180° domain wall on the (010) plane of Pca2_1 HfO$_{2}$, with the tetragonal pattern reversed and the polar layers in register, which is locally Pbca, strained across the polar axis by +1.5% along a and 0% along b by PBEsol (remark: not checked against measurements) => domain wall energy density -16.2 mJ/m², barrier for the whole wall to move one step, with oxygen staying in its cation tetrahedron 640.8 mJ/m², cross-wall polarization change (O staying in its cation tetrahedron) 102.9 μC/cm2
the 180° domain wall on (010) in polar orthorhombic (Pca21) ZrO2, with the tetragonal pattern reversed and the polar layers in register, which is locally Pbca, strained across the polar axis by 0% along a and -1.5% along b by PBEsol (remark: not checked against measurements; a lower form on the path isn't counted) => domain wall energy density -33.8 mJ/m², barrier for the whole wall to move one step, with oxygen staying in its cation tetrahedron 479.4 mJ/m²
180° domain wall on the (010) plane of Pca2_1 Hf$_{0.5}$Zr$_{0.5}$O$_{2}$, with the tetragonal pattern kept and the polar layers in register, cations ordered in planes that alternate along c by r2SCAN (remark: not checked against measurements) => domain wall energy density 337.5 mJ/m², E$_{b}$ for moving the whole wall by one step via oxygen crossing the cation plane 542.2 mJ/m², ΔP across the wall, with O crossing the cation plane 137.3 μC/cm2